{"compound": "Pb₃STe₂", "space_group": "I4/mmm", "method": "optB86b-vdW", "theoretical bandgap [eV]": 0.26}
{"compound": "Sn₃SiGe₄", "space_group": "Amm2", "system": "(100) plane strained biaxially by -0.5%", "method": "r2SCAN-L", "electronic DOS in a window of about ±0.2 eV centered on the Fermi energy [states/eV per atom]": 0.053}
{"compound": "B19 IrMo", "method": "r2SCAN+SOC", "electronic DOS in a window of about ±0.2 eV centered on the Fermi energy [states/eV per atom]": 0.678, "average band velocity magnitude at EF [10⁵ m/s]": 5.432}
{"compound": "AgSnSb (silver tin antimonide)", "space_group": "F4̄3m", "system": "+1.5% axial strain in the [001] direction", "method": "PBEsol+D3(BJ)", "mean atomic volume [Å³/atom]": 24.5}
{"compound": "Zn₃Mg₂Se₄Te", "space_group": "R3m", "method": "SevenNet-l3i5 (machine-learned potential)", "frequency of the lowest Γ-point optical mode (negative values denote imaginary frequencies) [cm-1]": 29.64}
{"compound": "Na₃TeF", "space_group": "Pm3̄m", "system": "+3.6% axial strain in the [111] direction", "method": "HSE06+BSE", "real part of the complex refractive index at 589 nm with excitonic effects": 2.422}
{"compound": "BiCs₂OF₅", "space_group": "I4mm", "method": "HSE06", "mean atomic volume [Å³/atom]": 24.0}
{"compound": "ZrAuCuAl intermetallic", "space_group": "F4̄3m", "method": "r2SCAN", "frequency of the lowest Γ-point optical mode (negative values denote imaginary frequencies) [cm-1]": 101.6}
{"compound": "TeSe₇O₁₈", "space_group": "R3", "method": "HSE06+D3(BJ)", "theoretical bandgap [eV]": 2.96}
{"compound": "Ga₄AsSb₃", "space_group": "R3m", "method": "PBEsol", "electronic DOS in a window of about ±0.2 eV centered on the Fermi energy [states/eV per atom]": 0.037}
{"compound": "ZnCd₄S₄Se", "space_group": "R3m", "system": "(0001) plane strained biaxially by +3.6%", "method": "r2SCAN", "mean atomic volume [Å³/atom]": 25.9}
{"compound": "Ir₂CuZn intermetallic", "space_group": "P4mm", "method": "r2SCAN+rVV10", "remark": "without LO-TO splitting", "maximum zone-center phonon frequency (no LO-TO splitting) [cm-1]": 232}
{"compound": "Tl₂HSeBr", "space_group": "P2₁/m", "method": "HSE06", "theoretical bandgap [eV]": 2.27}
{"compound": "Zn₃Be₂S₄Se", "space_group": "I4̄m2", "method": "r2SCAN+D4", "static k value": 8.1}
{"compound": "In₂AlGa₃P₆ (indium aluminum gallium phosphide)", "space_group": "P1", "method": "r2SCAN", "remark": "without LO-TO splitting", "maximum zone-center phonon frequency (no LO-TO splitting) [cm-1]": 436}
{"compound": "TaRuN₂ (tantalum ruthenium nitride)", "space_group": "P321", "method": "SG4", "electronic DOS in a window of about ±0.4 eV centered on the Fermi energy [states/eV per atom]": 0.552}